Simulation summary

Within DD-r2SCANH, CsRbH4N2 (space group Pm) (+1.5% biaxial strain in the (001) plane) is found to have a calculated E<sub>g</sub> of 5.24 eV.
Within r2SCAN meta-GGA, FeCoTe₂ (space group P3̄m1) is found to have a V/N of 17.2 Å³ per atom.
BiZnBaH (space group P3m1, No. 156) was studied in DFT-LDA, where its m<sub>e</sub>* equals 0.05 m₀.
Within PET-OMat-S (machine-learned potential), CsRb3Tl2Ag2Te4 (space group Pm) is found to have a V/N of 40.7 Å³ per atom.
RhTi<sub>2</sub> (space group I4/mmm, No. 139) (-3.6% biaxial strain parallel to (001)) was studied in LAK, where its mean magnitude of the group velocity on the Fermi surface equals 4.523 10⁵ m/s, its strain energy equals 38.02 meV atom⁻¹ and its average in-plane stress (σ<sub>xx</sub> + σ<sub>yy</sub>)/2 (tensile > 0) equals -10.36 GPa.
Within DFT (PBEsol), YLuH4S4Cl2 (space group Pm) is found to have a static dielectric constant κ of 8.4.
Within DFT (PBEsol), PbAuCsTe<sub>2</sub> (space group Cmme, No. 67) (remark: without LO-TO splitting) is found to have an ω<sub>max</sub>(Γ) of 193 1/cm.
orthorhombic perovskite GaYO<sub>3</sub> was studied in HISS, where its m<sub>e</sub>* equals 0.47 m₀.
alpha-As2Te3 (space group C2/m) (-3% uniaxial strain along [001]) was studied in r2SCAN+D3(BJ), where its strain energy equals 3.106 meV atom⁻¹ and its axial stress under uniaxial loading (tensile positive) equals -1.137 GPa.
Within rVV10, Sn<sub>3</sub>WS<sub>5</sub>Se<sub>3</sub> (space group Pm, No. 6) is found to have a minimum optical phonon frequency ω<sub>min</sub> at the Γ point (imaginary modes negative) of 38.39 1/cm.
Ga<sub>4</sub>InAs<sub>2</sub>Sb<sub>3</sub> (space group R3m, No. 160) (-0.75% uniaxial strain parallel to [0001]) was studied in DFT (PBEsol), where its calculated E<sub>g</sub> equals 0.00 eV.
Al<sub>5</sub>N<sub>2</sub>P<sub>3</sub> (space group R3m, No. 160) (same cell size and shape as Al<sub>5</sub>N<sub>2</sub>As<sub>3</sub>) was studied in GW (G₀W₀@HSE06), where its calculated lowest direct bandgap equals 1.043 eV.